Task: estimate the PBEsol+SOC result for rhombohedral KTmS2 (R-3m).
Answer: density of states within about 0.2 eV of the Fermi level 1.894 states/eV per atom, largest spin moment on one atom 1.492 μB and largest orbital moment on one atom, in size 2.572 μB

Q: What does PBEsol+DMFT give for trigonal NbSn2S2Se4 (P3m1)?
A: The largest lasting moment of a d shell in the paramagnet is 0.342 μB, the largest instantaneous moment of a d shell is 1.705 μB and the mass enhancement of the quasiparticles is 1.171.

Q: What does DFT-r2SCAN give for Ta11NbCr4 (Pm-3m)?
A: The density of states within about 0.4 eV of the Fermi level is 1.188 states/eV per atom.

Task: estimate the DFT-r2SCAN result for Mg2Ta2O7 (C2/m) (remark: without LO-TO splitting).
Answer: highest zone-center phonon 965 cm⁻¹

Q: What does DFT-r2SCAN give for orthorhombic ordered Mg0.4Cd0.6S0.6Se0.4 (Imm2) (+0.5% axial strain in the [001] direction)?
A: The energy relative to the unstrained cell is 0.037 meV/atom and the uniaxial stress, positive in tension is 0.123 GPa.

Q: What does DFT-r2SCAN give for monoclinic Ti2Ta2Ru2Co3Ni3 (Cm) (remark: doubtful: the cells may differ in a second way, such as a distortion that only some of them made, so their differences needn't come from the stated change)?
A: The energy relative to the R3m order is -2.794 meV/atom.

Task: estimate the SevenNet-0 (machine-learned potential) result for hexagonal ZnHgSb (P63mc).
Answer: volume 25.7 Å³ per atom

Task: estimate the HSE03 result for hexagonal KErS2 (P63/mmc).
Answer: hole mass (harmonic mean over directions) 0.631 m_e and largest spin moment on one atom 2.998 μB

Task: estimate the WC result for trigonal dizirconium carbide (P-3m1).
Answer: theoretical band gap 0.00 eV

Task: estimate the HSEsol+SOC result for orthorhombic TaCo (Pmma).
Answer: theoretical band gap 0.00 eV

Q: What does DFT-HSE06 give for cubic LiBaCoH6 (F-43m)?
A: The density is 3.383 g/cm³, the mean distance to the nearest neighbour is 1.790 Å, the lattice constant a is 7.434 Å and the mean distance from the Li site to its 12 nearest neighbours is 2.647 Å.

Q: What does r2SCAN+D3(BJ) give for rhombohedral SiCl3 (R-3)?
A: The bulk modulus is 8 GPa.

Task: estimate the r2SCAN+D3(BJ) result for monoclinic ordered GaSe0.5S0.5 (Cm).
Answer: theoretical band gap 1.39 eV

Task: estimate the r2SCAN+D3(BJ) result for hexagonal phosphorus pentoxide (P63/mmc).
Answer: electron effective mass 0.54 electron masses

Q: What does PBEsol+SOC give for cubic Hf3Pt (Pm-3n)?
A: The density of states within about 0.2 eV of the Fermi level is 1.107 states/eV per atom.

Q: What does mBEEF give for tetragonal Ca2NiN2 (I4/mmm) ([001]–[110] shear strain: +2.4%)?
A: The magnetic moment is 0.00 μB per atom.